Simulation summary

With DFT-LDA, we obtain for Cd1 S3 Se3 Zn5 (No. 8) (-1.5% biaxial strain in the (100) plane) a directionally averaged hole effective mass (harmonic mean) of 0.322 m_0, an energy relative to the unstrained structure of 4.477 meV/atom and an avg. in-plane stress (+ = tension) of -2.154 GPa. With DFT (PBEsol), we obtain for ordered Li0.25Na1.75O (No. 12) (remark: doubtful) a directionally averaged hole effective mass (harmonic mean) of 1.046 m_0. With PW91, we obtain for BaAl2ZrO6 (P4/mmm) a directionally averaged hole effective mass (harmonic mean) of 2.033 m_0. With DFT (PBEsol), we obtain for Be1 Hg1 Te4 Zn2 (No. 5) a directionally averaged hole effective mass (harmonic mean) of 0.187 m_0. With DFT (PBE), we obtain for Al1 Ga2 P3 (No. 156) (+3.6% shear strain between [11-20] and [1-100]) a directionally averaged hole effective mass (harmonic mean) of 0.247 m_0, an energy relative to the unstrained structure of 4.582 meV/atom and a shear stress component of 1.943 GPa. Calculations on a free-standing 2D crystal of Al1 Ga2 In3 Se6 with DFT (PBEsol) yield a directionally averaged hole effective mass (harmonic mean) of 0.301 m_0. Calculations on Mg1 O3 Zn2 (No. 44) (at 10 GPa) with DFT (PBE) (remark: doubtful) yield a directionally averaged hole effective mass (harmonic mean) of 0.710 m_0. Calculations on Ag1 Al1 S1 Se1 (No. 9) (+1.5% biaxial strain in the (010) plane, other dimensions held) with PBEsol+D3(BJ) yield a directionally averaged hole effective mass (harmonic mean) of 0.494 m_0.